Computed values

When the band of the bend of SiH bonded to three C (6 modes per cell) beside the reacting site before the step SiH4(g) → SiH3* + H* (at two bonded surface atoms (bare Si and bare C)) on H-terminated 4H-SiC(11$\bar{2}$0) (apart from the reaction site) (lateral cell size 1.1 nm²) is calculated with PBEsol (remark: not checked against measurements; less sure, as it couples to atoms that were held; rough, from few k-points), the infrared intensity (per cell, summed over both in-plane directions) is 1800 km/mol.
We ran RPBE on a single V atom adsorbed on Al(111) (remark: the same calculation in r2SCAN+rVV10 missed its lab check on barriers) and found that its hopping diffusion barrier in the easiest direction is 0.082 eV.
We ran rev-vdW-DF2 on Ru(dmbd)(CO)3 adsorbed on Ru(10-15) precovered with 5.9 NH per nm² (1.69 nm² cell, dmbd: 2,3-dimethylbutadiene) (remark: this method missed its lab check on clean surfaces; the layer rearranges into a higher form than its reference, and a lower one may exist; an adsorbed state may be short-lived; it may split as it lands; the search may have missed a lower arrangement of the layer) and found that its change in adsorption energy from the clean surface (positive if weaker) is 1.81 eV.
We ran r2SCAN on interstitial B in W in Pm-3n (most stable site, B next to 7 W) (remark: rough, from a coarse k-mesh) and found that its relaxation volume is 8.4 Å³.
When a single In atom adsorbed on Mo(211) is calculated with RPBE (remark: the same calculation in r2SCAN+rVV10 missed its lab check on barriers), the hopping diffusion barrier in the easiest direction is 0.215 eV, the hopping diffusion barrier in the second easiest direction is 1.029 eV and the barrier for exchange with a surface atom is 1.539 eV.
We ran ωB97X-D3(BJ) on gaseous Hf(allyl)(NMe2)3⁻ (doublet, anion of: (allyl)tris(dimethylamido)hafnium) and found that its shortest Hf-C distance (center to ligand) is 2.338 Å, its longest Hf-C distance (center to ligand) is 2.413 Å, its shortest Hf-N distance (center to ligand) is 2.096 Å, its longest Hf-N distance (center to ligand) is 2.146 Å, its smallest N-Hf-N angle is 97 degrees and its largest N-Hf-N angle is 109 degrees.
We ran HSE06 on a Sb_2O≡Ga• centre near the interface of Al$_2$O$_3$ on Ga-terminated GaSb(001) (interface 1 (cation-terminated upper (001) face of GaSb under Al$_2$O$_3$), 0.0 Å into GaSb) (remark: one site in one model; a metastable level; this method failed its lab check on Si and SiC; includes rebonding) and found that its vertical level above valence band of GaSb (charge 0 to +1) is -0.22 eV, its relaxation energy after the vertical transition (charge 0 to +1) is 0.67 eV and its mass-weighted displacement ΔQ between the charge states (+1/0) is 9.7 amu^½ Å.
We ran HSE06 on F on N's site with added H near the interface of Al2O3 on GaN(0001) (Ga-face GaN(0001)/Al$_2$O$_3$, interface no. 1, 6.2 Å on the GaN side) (remark: one site in one model; not checked against measurements) and found that its passivation reaction energy (negative if exothermic) exchanging atoms with H2 molecules (Fermi level at mid-gap of GaN) is 0.89 eV.
When one impact of a neutral 50 eV Ar atom on initially bare TiN(100), after adding 8.4 Cl per nm² (θ = 0°, impact point 0.1 Å from the topmost atom, Cl, trajectory 0.10 Å from Cl sitting 2.2 Å above the top and 0.10 Å from top-level Ti, T = 0 K, depth measured downward from the host's top atom, negative above it) is calculated with r2SCAN molecular dynamics (remark: one trajectory, not a mean), the kinetic energy of the slab (at 0.8 fs) is 0.00 eV, the kinetic energy of the slab (at 5 fs) is 0.00 eV, the kinetic energy of the slab (at 9.2 fs) is 0.01 eV, the kinetic energy of the slab (at 13.5 fs) is 0.38 eV, the kinetic energy of the slab (at 18.7 fs) is 9.86 eV and the kinetic energy of the slab (at 20 fs) is 16.81 eV.
When Ru substituting for Al at the Σ11 (113)[1-10] symmetric tilt grain boundary in L12 Al3Sc (one solute atom per 1.11 nm²) is calculated with PBEsol (remark: not checked against measurements), the Rice-Wang change in the work of separation per solute atom (negative if embrittling) (solute at its most stable site on either fracture surface) is 0.02 eV.
We ran r2SCAN+rVV10 on the reaction Y-O + NH3 → Y-NH2 + H-O of one molecule with one Y-O bond in amorphous phase of Y$_2$Si$_2$O$_7$ (single representative site, r(Y–O) = 2.37 Å, 7 O on the attacked Y, 1 Si + 2 Y on the leaving O, angles to the bond 87°/129°) (remark: a learned potential made the glass; other bonds change too; rough, as the saddle's unstable mode wasn't resolved; the attacked bond doesn't fully break) and found that its zero-point correction to the transition-state energy (relative to the free gas and the empty glass) is 0.08 eV.
When the $\mathrm{Pd_{i}}$ defect in α-BeO is calculated with r2SCAN with HSE06 band edges (remark: a lower state may be missing; less sure for a partly filled d or f shell; an unsure finite-size correction; the host's gap may be too narrow), the transition level above valence band (-2/-4) is 9.21 eV and the transition level below conduction band (-2/-4) is 0.35 eV.